When a Ga atom (neighbours O at 1.83, 1.87, 1.88 and 1.92 Å; nearest metal Zn at 2.89 Å; 2.22 Å from the defect) at an O vacancy (charge +2; the missing O was bonded to 2 In and 2 Ga; nearest metals Ga at 2.2 Å, In at 2.3 Å, Ga at 2.3 Å, In at 2.7 Å and Zn at 3.0 Å) in amorphous InGaZnO4 is calculated with r2SCAN ΔSCF (remark: not checked against measurements; a learned potential made the glass; includes a lasting rearrangement of the glass; without the cell's charged background, about 0.2 eV higher per unit of positive charge), the Ga 2p BE shift vs. mean Ga BE of the defect-free film is 0.85 eV.